Computed values

crystal & symmetry & system & functional & remark & normal Hall coefficient at 295 K (low field along a, negative for n-type conduction) [×10⁻¹⁰ m³/C] & ordinary Hall resistivity per unit field ρH/B at 295 K for weak B along c (negative for electron-like conduction) [×10⁻¹⁰ m³/C] & 295 K ordinary Hall coeff. (low field, avg. over directions, − for electrons, + for holes) [×10⁻¹⁰ m³/C] \\
\hline
YCu4Al8 & I4/mmm, tetragonal & r2SCAN-relaxed structure & LAK + Boltzmann transport with a constant relaxation time & the same calculation in r2SCAN missed its lab check on Hall coefficients for a constant mean free path; a component's sign depends on the scattering that is assumed & 4.76 & 1.36 & 3.63 \\